Calculated properties

With PBEsol, we obtain for lonsdaleite silicon (ε_[0001] = +1%, uniaxial) an energy relative to the unstrained structure of 1.196 meV atom⁻¹ and an axial stress under uniaxial loading (tensile positive) of 1.962 GPa. With PET-OMAD-S (machine-learned potential), we obtain for Cu2ZnGeTe3S (Cm, monoclinic) (ε_[010] = +1.2%, uniaxial) an energy relative to the unstrained structure of 0.791 meV atom⁻¹ and an axial stress under uniaxial loading (tensile positive) of 0.843 GPa. Calculations on β-cristobalite silicon dioxide (I-42d, tetragonal) ([110], [001] shear strain component = +4.5%) with Tersoff (force field) yield an energy relative to the unstrained structure of 3.815 meV atom⁻¹ and a stress in shear of 1.724 GPa. Calculations on monoclinic silver(I) carbonate ([001], [010] shear strain component = +2.25%) with vdW-DF yield an energy relative to the unstrained structure of 0.488 meV atom⁻¹ and a stress in shear of 0.495 GPa. With PET-OMat-S (machine-learned potential), we obtain for ordered Mg0.5Zn0.5S (Pna21, orthorhombic) ((001) in-plane biaxial strain of -0.5%) an energy relative to the unstrained structure of 0.375 meV atom⁻¹ and a mean in-plane normal stress in the tension-positive convention of -0.561 GPa. With optB88-vdW, we obtain for zinc-blende indium(III) nitride ((001) in-plane biaxial strain of -0.8%) an energy relative to the unstrained structure of 0.886 meV atom⁻¹ and a mean in-plane normal stress in the tension-positive convention of -1.042 GPa. Calculations on BeGaAlSe4 (I-4) (-1.6% biaxial strain in the (001) plane) with r2SCAN+D3(BJ) yield an energy relative to the unstrained structure of 3.146 meV atom⁻¹ and a mean in-plane normal stress in the tension-positive convention of -1.466 GPa. Calculations on GaNbO4 (gallium niobate) (C2/m, monoclinic) ((001) in-plane biaxial strain of -1.5%) with PET-MAD-S 1.6 (machine-learned potential) yield an energy relative to the unstrained structure of 6.166 meV atom⁻¹ and a mean in-plane normal stress in the tension-positive convention of -5.399 GPa.